Calculated properties

## YAu4In5Sn2(111) slab [No. 111], slab: large
RPBE results
remark: relaxed again to a volume 10% larger than its try's
adsorption energy of H by RPBE: 0.11 eV
adsorption energy of CO by RPBE: -0.60 eV
adsorption energy of H less that of CO by RPBE: 0.71 eV

## Cs2FeO4 [No. 62]
r²SCAN+U results
remark: the magnetic order is undecided
net magnetic moment: 0.3 μB per atom

## Sc3SbO7 [No. 20]
DFT-PBEsol results
formation energy: -2.9 eV per atom

## Co36IrB35 [No. 1]
DFT (r2SCAN) results
density: 7.97 g/cm³
energy above competing phases: 74 meV/atom
cohesive energy: 5.68 eV/atom
states at Fermi level: 0.27 per eV per atom

## HfNiPd2 [No. 194]
DFT (r2SCAN) results
shear modulus: 86 GPa
Young's modulus: 225 GPa

## Cs3K(TeO3)2 [P-3], (01-11) surface, against: Si
HSE06, as a correction to r²SCAN+rVV10 results
remark: about 0.6 eV more on a face of like energy
ionisation energy by HSE06: 4.88 eV
electron affinity by HSE06: 0.15 eV

## Ca3Hf5C5O3 [No. 123]
DFT-PBEsol results
shear modulus: 137 GPa
Young's modulus: 328 GPa

## TiVSe4 [No. 10]
r²SCAN+rVV10 results
largest atomic moment: 1.32 μB
magnetisation: 0.11 T
size of the spin polarisation at Fermi level: 59 %
lead of parallel spins over the best other order: 5 meV per magnetic atom

## LaNi2Ir3 [No. 38]
DFT (r2SCAN) results
calculated band gap: 0.0 eV

## TiSn2 [No. 180]
hybrid DFT (HSE06) results
volume: 21 Å³ per atom

## BaSrTiO4 [No. 62]
the study of doping limits (r²SCAN, against HSE06's band edges) results
p-type doping limit above the valence-band top: 0.90 eV

## Pd3Se6S2 [R-3]
r²SCAN+rVV10 results
volume: 20 Å³ per atom